## amorphous SiOCN with 11% H (modelled as Si40O40N18C10H14), one NH3 molecule, at one cell's bottleneck, in a ring of 8 Si, 2 C, 1 N and 5 O atoms, centred 2.22 Å from the nearest atom of the undisturbed glass, closest contact H to N 1.91 Å
transition-state theory on r2SCAN+rVV10 results
remark: not checked against measurements; the glass is a bond-switching model; uncertain by an order of magnitude or more; a real film may be far more permeable
log10 of the permeability in mol/(m s Pa) (that cell's, dilute gas, 200 °C): -20.8
log10 of the permeability in mol/(m s Pa) (that cell's, dilute gas, 400 °C): -19.2

## Sn-doped polar orthorhombic (Pca2_1) HfO₂ with Sn on 6.25% of the cation sites and uncompensated vacancies on 1.56% of the O sites, zero pressure, one Hf₃₀Sn₂O₆₃ SQS
HSE06 results
remark: not checked against measurements
calculated band gap (counting any defect levels): 3.76 eV

## gaseous As(OMe)3⁻, doublet, anion of: trimethoxyarsine
ωB97X-D3(BJ) results
remark: the ion is at best metastable
shortest As-O distance (center to ligand): 1.819 Å
longest As-O distance (center to ligand): 2.054 Å
smallest O-As-O angle: 86 degrees
largest O-As-O angle: 173 degrees

## SrNbO₃/t-PbZr₀.₅Ti₀.₅O₃ (P4mm)/SrNbO₃ (001) junction with NbO₂-terminated electrodes at zero bias (short circuit), 17 cation planes thick, ending in PbO, ordered alloy, cubic perovskite SrNbO3 strained to fit the film, abrupt single-domain model
RPBE on r2SCAN+rVV10 geometries results
remark: the same calculation in r2SCAN+rVV10 missed its lab check; sensitive to spin; carriers spilled into the film in r2SCAN+rVV10, so barriers and fields reflect a pinned band edge, not the interface; includes any change in the interface's bonding
change in the electron barrier on polarization switching (pointing away from the electrode minus toward it): 0.49 eV

## first transition state in the aqueous cleavage of the Si-N bond of Si(NH2)2-NH in the ring Si(NH2)2NH(SiH2NH)2 (a cluster model of silicon nitride) by water, 3 further explicit waters, in pure water, associative path; at this point: Si-O forms
B3LYP-D4/C-PCM results
Si-N distance (bond to the leaving group): 1.739 Å
magnitude of the imaginary frequency: 112 cm-1
Si-O distance (forming bond): 2.602 Å
angle between the forming bond and the bond to the leaving group: 176 degrees

## gas-phase electron-impact dissociative ionization SnF₂Br₂ + e⁻ → Br⁺ + SnF₂Br + 2e⁻
ωB97M-V//ωB97X-D3(BJ) results
remark: not checked against measurements
thermochemical threshold energy at 0 K: 14.65 eV

## gas-phase dissociation Ir(Me-amd)(C2H4) → Ir(C2H4) + Me-amd, Me-amd: N,N'-dimethylacetamidinato
PBE0-D3(BJ)//ωB97X-D3(BJ) results
remark: not checked against measurements
bond dissociation energy at 0 K: 3.59 eV

## gaseous GaMe(NEt2), name: (diethylamido)(methyl)gallium
ωB97X-D3(BJ) results
zero-point energy: 4.765 eV

## β-Si₃N₄(0001) with 6.0 surface NH₂ and 6.0 surface NH species per square nanometre, reaction N-H* + MgCp2 → N-Mg(C5H5)* + CpH (first ligand exchange), lateral cell area of 1.50 nm²
r2SCAN+rVV10 results
Bader charge of the reacting N atom at the transition state: -1.84 e
Bader charge of the reacting H atom at the transition state: 0.27 e
Bader charge of the reacting Mg atom at the transition state: 1.72 e

## wurtzite-type GaN with scandium substituted on 33.3% of the cation sites, (0001) growth plane, +1% biaxial strain, disorder represented by a single quasi-random Ga₃₂Sc₁₆N₄₈ supercell
LDA results
remark: not checked against measurements
lattice constant a: 3.302 Å
lattice constant c: 5.081 Å

## Cu₂O(100) with a bridging OH density of 5.6 nm⁻², as a model of the native oxide on Cu, reaction C4H10O3P* + H2 → BuPO3H2 + H* at a full inhibitor layer of butylphosphonic acid (bound by BuPO3H2 + OH* → PC4H10O3* + H2O; 5.6 per nm²), slab cell with a surface area of 1.43 nm²
rev-vdW-DF2//r2SCAN+rVV10 results
remark: r2SCAN+rVV10 missed its lab check on layers' densities and losses; a higher saddle may lie on the way; a lower path may exist
transition-state energy (relative to the separated reactants): 1.50 eV
largest barrier from a minimum on the path itself: 0.62 eV

## clean Co(0001), I atom (bonded to 3 Co of the surface; one of 2 alike) of reacted SiH2I2 (split into SiH (on Co), H (on Co) and 2 × I (on Co)), surface coverage 1.19 nm⁻²
PBEsol ΔSCF on r2SCAN+rVV10 geometries results
remark: not checked against measurements; other products may be lower
core-level I 3d5/2 binding-energy shift (relative to I bonded to Si in gaseous SiH2I2, after adding the adsorbate-free surface's work function): -1.99 eV